Crystal, Space group, System, Method, Result
AuGaSe2, #5, -, HSE, calculated smallest direct gap 2.602 eV
NiAuBi3, #11, -, HISS, calculated band gap 0.00 eV
MoSTe, #8, +1.5% uniaxial strain along [010], PET-OMat-S+D3(BJ) (machine-learned potential), lowest optical phonon at the zone centre (negative if imaginary) 83.29 cm⁻¹
PtPdNi2Si2, #99, -1.6% uniaxial strain along [001], OFR2, volume 12.5 Å³/atom
La2Si2Te, #166, -, HSE, density of states within about 0.2 eV of the Fermi level 0.271 states/eV per atom; shear modulus (Hill average) 25.41 GPa; Young's modulus (Hill average) 67.77 GPa; elastic constant C11 90.67 GPa; elastic constant C12 58.57 GPa; elastic constant C13 45.70 GPa
Hf2Ti2CN3, #156, -, r2SCAN+SOC, formation energy -1.55 eV/atom
Cs3RbAu4, #221, -, r²SCAN, volume 46.8 Å³/atom
Rb4Se3S, #156, -, rev-vdW-DF2, hole mass (harmonic mean over directions) 0.902 m_e